Calculated properties

compound, symmetry, case, method, result
CoGa3(BO3)4, P-1, -, DFT-r2SCAN, ΔEf -2.22 eV atom⁻¹
Be8(SeO5)(SeO4)7, "P1, No. 1", -, DFT-r2SCAN, G 28 GPa; E 66 GPa
(110) KLaCu2Sb2S6 surface, "Pmn2_1, No. 31", slab: large, the study of adsorption in HSE06 (starting from r2SCAN's structures), energy of adsorption of CO from the Heyd–Scuseria–Ernzerhof (HSE06) functional -0.64 eV
WMoGaB2, "Pmmn, No. 59", neutral Ga vacancy defect (Vac_{Ga}), DFT-r2SCAN, M_tot(with vacancy) − M_tot(pristine) 0.00 Bohr magnetons